Simulation summary

compound, case, method, remark, result
clean TiN (100) facet, "reaction C2H5S* → C2H4 + S* + H* at a full inhibitor layer of diethyl sulfide (bound by Et2S → C2H5S* + C2H5*; 2.2 per nm²), 1.78 nm² surface unit cell", r2SCAN+rVV10, this method missed its lab check on layers' densities and losses, activation barrier 1.96 eV; reaction energy (to the adsorbed products) 1.52 eV; reaction energy (to the separated products) 1.98 eV; desorption energy of the gaseous product 0.47 eV
aminated monoclinic HfO2(001) with 3.8 × 10¹⁴ cm⁻² bridging NH2 and 3.8 × 10¹⁴ cm⁻² bridging OH, "reaction C4H9S* + H* → BuSH at a full inhibitor layer of butanethiol (bound by BuSH + NH2* → C4H9S* + NH3; 3.8 per nm²), 1.06 nm² surface unit cell", ωB97M-V//r2SCAN+rVV10, r2SCAN+rVV10 missed its lab check on layers' densities and losses; a lower path may exist; the slab has a lower form, activation barrier 1.28 eV